Simulation summary

At the r²SCAN shifted to the HSE06 gap level, La2ScTaO7 (Imma) shows a static refractive index n(0) of 2.05, an ion-clamped dielectric constant of 4.20, a n at 589 nm of 2.09, a long-wavelength Δn of 0.041, an optical birefringence at 589 nm of 0.045 and an Abbe number of 37.

At the r²SCAN shifted to the HSE06 gap level, NaCO₂Br (#12) shows a static refractive index n(0) of 1.55, an ion-clamped dielectric constant of 2.41, a n at 589 nm of 1.57, a long-wavelength Δn of 0.192, an optical birefringence at 589 nm of 0.198 and an Abbe number of 41.

According to r²SCAN+rVV10 shifted to the HSE06 gap, (NH₄)₂SnP₄O₁₃ (#2) has a static refractive index n(0) of 1.57, an ion-clamped dielectric constant of 2.48, a n at 589 nm of 1.58, a long-wavelength Δn of 0.016, an optical birefringence at 589 nm of 0.017 and an Abbe number of 74.

At the r²SCAN+rVV10 shifted to the HSE06 gap level, C12H12CuN2O6 (Cc) shows a static refractive index n(0) of 1.67, an ion-clamped dielectric constant of 2.80, a n at 589 nm of 1.70, a long-wavelength Δn of 0.074, an optical birefringence at 589 nm of 0.081 and an Abbe number of 36.